Calculated properties

* KTlCu2Br3Cl [P1]: DFT (PBEsol) longitudinal speed of sound in a polycrystal 1.925 km/s, transverse speed of sound in a polycrystal 0.959 km/s, elastic Debye temperature 104.7 K
* Bi3SbS4F4 [Pm, #6]: DFT-LDA (remark: doubtful) hole mass (harmonic mean over directions) 1.089 m_e
* In4PSb3 [P3m1], on the lattice of In4AsSb3: SevenNet-0 (machine-learned potential) lowest optical phonon at the zone centre (negative if imaginary) 26.30 cm⁻¹
* ordered AlSe0.5S0.5 [P2/m, #10]: SCAN+rVV10 hole mass (harmonic mean over directions) 0.557 m_e
* Hf2ZrVN2 [Pm, #6]: SevenNet-l3i5 (machine-learned potential) formation energy -1.10 eV/atom
* Ag3Co3SeS5 [Cm, #8]: MACE-MPA-0+D3(BJ) (machine-learned potential) volume 16.7 Å³/atom
* SrRhF6 [R-3, #148]: DFT (PBEsol) magnetic moment 0.12 μB/atom
* Sc3Ir2Tl [P4/mmm]: HSE06 hybrid DFT volume 18.9 Å³/atom
* ordered GaTe0.75Se0.25 [P3m1, #156], [0001]–[11-20] shear strain: +0.75%: MACE-MPA-0+D3(BJ) (machine-learned potential) lowest optical phonon at the zone centre (negative if imaginary) 22.96 cm⁻¹
* ZnGaAlS3O [P1, #1]: SevenNet-0 (machine-learned potential) formation energy -1.14 eV/atom
* Cs2Na2HfTe4 [C222, #21]: HSE06 hybrid DFT theoretical smallest direct gap 2.920 eV, hole mass (harmonic mean over directions) 0.981 m_e
* Ti3Si4C7 [R3m, #160]: DFT (PBEsol) (remark: doubtful) electron effective mass 0.77 m_e
* cubic diamond (C), (110)-plane biaxial strain: +3%, cell clamped out of plane: PET-OMat-S+D3(BJ) (machine-learned potential) energy relative to the unstrained cell 36.20 meV/atom, mean in-plane stress, positive in tension 32.25 GPa
* Lu2N [R-3m, #166], lattice fixed to that of Y2N: rVV10 lowest optical phonon at the zone centre (negative if imaginary) 27.93 cm⁻¹
* B2 RuAl, -3.6% uniaxial deformation along [001], cell otherwise fixed: DFT-LDA density of states within about 0.2 eV of the Fermi level 0.727 states/eV per atom, mean Fermi velocity 5.985 10⁵ m/s
* MgMnP [P4/nmm]: r2SCAN+rVV10 (remark: doubtful: it includes the strain energy of another functional's geometry) formation energy -0.58 eV/atom